Calculated properties

Ir(acac)(CO)₂ on Ir(111) at a precoverage of 15.5 Zn per nm² (1.61 nm² cell, acac: acetylacetonate) was studied in RPBE//rev-vdW-DF2 (remark: the same calculation in rev-vdW-DF2 missed its lab check on clean surfaces; it binds differently on the clean surface), where its ΔE_ads relative to the clean surface (positive = weaker adsorption) equals 1.39 eV. the Rh(C₂H₄)₂(acetylacetonato) complex on Rh(111) pre-dosed with 7.6 O per nm² (1.57 nm² cell, acac: acetylacetonate) was studied in r2SCAN+rVV10//rev-vdW-DF2 (remark: the same calculation in rev-vdW-DF2 missed its lab check on clean surfaces; it may split as it lands; the layer has a lower arrangement that the search missed; the slab's lower magnetic state isn't used; it binds differently on the clean surface), where its ΔE_ads relative to the clean surface (positive = weaker adsorption) equals 1.23 eV. Ru(cyclo[CH₂CHCHCHCHCH]) adsorbed on the Ru(101̄5) surface pre-covered with O at 11.8 atoms per square nanometre (1.35 nm² cell) was studied in rev-vdW-DF2 (remark: this method missed its lab check on clean surfaces; the layer rearranges into a higher form than its reference, and a lower one may exist; an adsorbate's ring lies on the surface, and has nearly left its metal; the search may have missed a lower arrangement of the layer; it binds differently on the clean surface), where its ΔE_ads relative to the clean surface (positive = weaker adsorption) equals 1.55 eV.